| Formula | Space group | Case | Functional | Remark | Result |
|---|---|---|---|---|---|
| θ-copper dialuminide | I4/mcm, No. 140 | Cu on the Al site | RPBE | not checked against measurements | relaxation volume -3.8 Å³; slope of the formation energy with tensile biaxial strain in the (001) plane -1 meV/%; slope of the formation energy with tensile strain under uniaxial stress along [100] 0 meV/% |
| suspended 6-cation-layer-thick TiO2 membrane cut parallel to the (100) plane of anatase (I41/amd) | - | clean surface | r2SCAN+rVV10 | not checked against measurements; the k-mesh can miss a band edge | electron affinity (from the bulk band edge, mean of both faces) 4.89 eV |
| the reaction CH3N* → CH3* + N* on Si-terminated hexagonal MoSi2(10-11) | - | - | harmonic transition-state theory on r2SCAN+rVV10//rev-vdW-DF2 | the same calculation in rev-vdW-DF2 missed its lab check on barriers | log10 of the forward rate constant in s⁻¹ (200 °C) -10.2; log10 of the forward rate constant in s⁻¹ (300 °C) -6.0; log10 of the forward rate constant in s⁻¹ (400 °C) -3.0; log10 of the backward rate constant in s⁻¹ (300 °C, per site at unit coverages) -6.4 |
| the reaction CoH(PF3)* → CoH* + PF3* on Co(0001) | - | - | rev-vdW-DF2 | this method missed its lab check; a ligand is bound by another atom than usual | activation barrier from the adsorbed reactant 0.49 eV |
| subsurface O_i beneath Al/Co-terminated CoAl(110) | - | 1.5 O atoms/nm², lowest-energy site within 2.15 Å below the surface | BEEF-vdW on rescaled rev-vdW-DF2 geometries | the same calculation in rev-vdW-DF2 missed its lab check on pure metals | absorption energy (O taken from gaseous H2O minus H2, negative if exothermic) 1.53 eV; energy relative to O on the surface 2.27 eV |
| Cl at the coincidence interface of Ir(111) with bcc Ta(110) | - | one solute atom per 0.77 nm², matched at 6:5 surface cells, rotated by 19.5°, Ta strained by 0.8% and -1.3% | GGA-PBEsol | the same calculation in r2SCAN missed its lab check; an idealized interface, with no sites tried inside the Ta; the conductor would break within itself first | Rice-Wang change in the work of separation per solute atom (negative if embrittling) (solute on the Ir fracture surface) -3.90 eV |
| amorphous-phase Al2O3 | - | one Ne atom, at the bottleneck found in one amorphous cell, encircled by 5 Al and 5 O atoms, centered 1.81 Å from the closest unperturbed network atom, Ne and Al making the closest contact at 2.17 Å | r2SCAN+rVV10 | not checked against measurements; a learned potential made the glass; bonds of the glass change | barrier to permeation (highest point of the easiest path through the glass, relative to the free gas) 3.15 eV; barrier to diffusion (highest point of the easiest path through the glass, relative to the lowest site) 3.15 eV; zero-point correction to the barrier to permeation 0.05 eV |
| the reaction SiFN(CH3)2* → N(CH3)2* + SiF* on Si-terminated C54-TiSi2(111) | - | - | rev-vdW-DF2 | this method missed its lab check | activation barrier from the adsorbed reactant 0.52 eV |
| bare Ru(0001) | - | reaction RuO4 → RuO3* + O* at a full inhibitor layer of benzotriazole (bound by benzotriazole → C6H5N3*; 1.9 per nm²), 1.57 nm² cell | optB88-vdW//r2SCAN+rVV10 | not checked against measurements | reaction energy (from the separated reactants to the adsorbed products) -4.35 eV |
| amorphous InGaZnO4 of low density (5.24 g/cm³) | - | O atom (neighbours In at 2.05 Å (which has 3 O), In at 2.05 Å (5 O), In at 2.14 Å (5 O); 2.2 Å from the defect) at an O vacancy (charge +1; the missing O was bonded to 3 In and 1 Zn; nearest metals In at 1.6 Å, In at 2.0 Å, In at 2.8 Å, Zn at 2.8 Å and Zn at 3.3 Å) | r²SCAN | a learned potential made the glass; this form is never the stable one in HSE06 | net s spin on the atom (in its PAW sphere) 0.003 electrons; net p spin on the atom (in its PAW sphere) 0.059 electrons |
| reaction SiH2Cl2* → SiHCl2* + H* on Si-terminated CoSi2(111) precovered with 6.3 CH2CHCH2 per nm² | - | in-plane cell area 1.12 nm² | RPBE//rev-vdW-DF2 | the surface itself rearranges; the search may have missed a lower arrangement of the layer; the barrier may be too low, as DFT didn't follow the whole path; a lower path may have been missed | energy of the transition state relative to the gas-phase reactant 2.89 eV |
| N vacancy near the interface of Si3N4 deposited on the polar faces of GaN | - | 3.4 Å into the amorphous Si3N4 from interface 1, the Ga face, (0001), of GaN against Si3N4, total charge +1, reaction: the N vacancy + H2 → 2 H on its cations | r²SCAN | one path at one site in one model; only H's modes are counted; not checked against measurements | zero-point correction to the forward barrier (with hydrogen) 0.006 eV; zero-point correction to the forward barrier (with deuterium) 0.004 eV; zero-point correction to the reverse barrier (with hydrogen) -0.056 eV; zero-point correction to the reverse barrier (with deuterium) -0.040 eV; zero-point correction to the reaction energy (with hydrogen) 0.062 eV; zero-point correction to the reaction energy (with deuterium) 0.044 eV |
| Ta-site Nb in amorphous Ru50Ta50 | - | average over sites | r²SCAN | not checked against measurements; a learned potential made the glass; only 2 sites gave a value; sites were chosen for an easy hop of the host's atom | binding energy to a neighbouring Ta vacancy (positive if they attract) 0.02 eV; barrier to hop into a neighbouring Ta vacancy 0.78 eV |
| Al(CH3CH(CH2)CH3)3* + ScBr3* → Al(CH3CH(CH2)CH3)3Br* + ScBr2* on the Al/Sc-terminated Al3Sc(111) surface | - | - | r2SCAN+rVV10//rev-vdW-DF2 | the same calculation in rev-vdW-DF2 missed its lab check; no saddle was found on the path | energy of the proposed path's top above the separately adsorbed reactants 1.32 eV |
| gaseous SnCl3(hfac) | - | hfac: hexafluoroacetylacetonato | PBE0-D3(BJ) | - | dipole moment 2.98 D; HOMO energy -8.91 eV; theoretical HOMO-LUMO gap 5.14 eV; zero-point energy 186.7 kJ/mol; standard entropy at 298 K 598 J/(mol K); harmonic wavenumber of the strongest infrared band 1249 cm-1 |
| zinc blende Ge0.5Si0.5 | - | Nb dopant on a Si site, ordered structure, charge state -1, 2 unpaired electrons, free-carrier scattering neglected, defect concentration 1 × 10²⁰ cm⁻³ | r2SCAN + T-matrix and Boltzmann transport | this method missed its lab check on dopants that give free carriers; leaves out scattering by the defect's spin or reorientation; the real, disordered material conducts heat much less well | lattice thermal conductivity at 300 K (free paths limited by boundaries to 20 nm) 7.28 W/(m K); lattice thermal conductivity at 300 K (free paths limited by boundaries to 100 nm) 14.0 W/(m K); lattice thermal conductivity at 300 K (free paths limited by boundaries to 1000 nm) 24.0 W/(m K) |